Calculated properties

* adsorption system of GeH4 on hydroxylated In2O3(111) (bixbyite), 3.4 bridging OH nm^-2, molecularly adsorbed at 0.56 per nm²: r2SCAN+rVV10 deformation energy of the surface 0.00 eV, deformation energy of the adsorbate 0.00 eV, interaction energy of the deformed adsorbate and surface -0.41 eV, nonlocal dispersion term of the adsorption energy -0.22 eV, zero-point energy change on adsorption 0.03 eV, highest harmonic wavenumber of the adsorbate 2165 cm-1
* OH on β-Si3N4(0001) with 6.0 Si-H and 6.0 NH per nm², molecularly adsorbed at 0.67 per nm²: r2SCAN+rVV10 (remark: at best metastable, as a reacted form is lower in r2SCAN+rVV10; a bond of the surface opens) deformation energy of the surface 3.51 eV, deformation energy of the adsorbate 0.02 eV, interaction energy of the deformed adsorbate and surface -4.82 eV, nonlocal dispersion term of the adsorption energy -0.13 eV, zero-point energy change on adsorption 0.12 eV, highest harmonic wavenumber of the adsorbate 3000 cm-1
* pyridine adsorbed on GaN(0001), with three Cl for every four top Ga atoms, molecularly adsorbed at 0.95 per nm²: r2SCAN+rVV10 (remark: the slab has an unscreened polarization field) deformation energy of the surface 0.01 eV, deformation energy of the adsorbate 0.00 eV, interaction energy of the deformed adsorbate and surface -0.40 eV, nonlocal dispersion term of the adsorption energy -0.26 eV
* HBr adsorbed on AlN(10-10) with one NH2 on each top Al and one H on each top N, molecularly adsorbed at 1.08 per nm²: r2SCAN+rVV10 (remark: at best metastable, as a reacted form is lower in r2SCAN+rVV10) deformation energy of the surface 0.01 eV, deformation energy of the adsorbate 0.00 eV, interaction energy of the deformed adsorbate and surface -0.25 eV, nonlocal dispersion term of the adsorption energy -0.12 eV, zero-point energy change on adsorption 0.03 eV, highest harmonic wavenumber of the adsorbate 2562 cm-1